crystal & space group & case & theory & remark & result \\
\hline
gas-phase bond fission of MnCl(CO) yielding Mn(CO) + Cl & - & - & PBE0-D3(BJ)//ωB97X-D3(BJ) & not checked against measurements; a ligand is only loosely held, with no true bond & energy required to break the bond at T = 0 K 4.48 eV \\
free pair of neutral scandium and lead atoms & - & lowest electronic state found & scalar-relativistic r2SCAN & - & HOMO energy at 1.3 Å -3.88 eV; HOMO energy at 1.4 Å -3.54 eV; HOMO energy at 1.5 Å -4.08 eV; HOMO energy at 1.6 Å -4.05 eV; HOMO energy at 1.8 Å -4.06 eV; HOMO energy at 2 Å -4.13 eV \\
amorphous SiO$_{2}$ with 4.1 OH per 100 Å² of surface & - & (benzene)(1,3-cyclohexadiene)ruthenium adsorbed on a full inhibitor layer of bis(dimethylamino)dimethylsilane (bound by SiMe2(NMe2)2 + H* → SiC4H12N* + C2H7N; 2.1 per nm²), 1.45 nm² cell & transition-state theory on HSE06-D3(BJ)//r2SCAN+rVV10 & not checked against measurements; one patch of a glass that a learned potential made; the slab has a lower form; with estimated vibrations & Arrhenius activation energy of molecular desorption at 250 °C 0.68 eV; log10 of the rate coefficient for molecular desorption in s⁻¹ at 150 °C 9.8; log10 of the rate coefficient for molecular desorption in s⁻¹ at 250 °C 11.4; log10 of the rate coefficient for molecular desorption in s⁻¹ at 350 °C 12.4 \\
diamond cubic Si & Fd-3m & interstitial Sc, charge +2, spin 1/2, about C3v symmetry, nucleus: Si with 4 Si at 2.35 Å, 5.97 Å from the atom with the most spin, mean of 3 alike & PBEsol on HSE06 geometries & - & Voronoi spin population of the atom 0.007 electrons \\
cobalt-doped ZrO$_{2}$, monoclinic P21/c polymorph, 3.12% cation-site substitution, 1.56% of O sites vacant as compensation & - & stress-free, one quasi-random Zr31CoO63 cell & DFT (LDA) & not checked against measurements; the gap is narrow, which makes responses unsure & mean electronic dielectric constant 5.34 \\
polar o-phase (Pca21) Hf$_{0.5}$Zr$_{0.5}$O$_{2}$ (101) film with 12 layers of metal ions and vacuum on both sides & - & polar axis c, Hf and Zr in alternate planes, with 1 × (OH⁻ added on the positive face and H⁺ added on the negative face) per 37 Å² cell & PBEsol on r2SCAN+rVV10 geometries & not checked against measurements & surface energy σ (mean of both faces, relative to the crystal and free H2O at 0 K) 1.19 J/m2; total energy referenced to the bulk monoclinic (P21/c) crystal and isolated H$_{2}$O molecules at T = 0 K 283.8 meV per cation; bulk energy difference ΔE, parent phase minus monoclinic (P21/c) phase 55.2 meV per cation; H$_{2}$O uptake energy of the bare film, normalised to the number of charge pairs placed on its faces (negative if favourable) -3.454 eV \\
gas-phase dissociative electron attachment e⁻ + iBu → iPr⁻ + CH2 & - & parent molecule: isobutyl radical & ωB97M-V//ωB97X-D3(BJ) & not checked against measurements & thermochemical threshold at 0 K 4.38 eV \\
gaseous Os(OH)4 & - & name: tetrahydroxoosmium & ωB97X-D3(BJ) & a ground state's spin is unsure & ZPVE 1.478 eV \\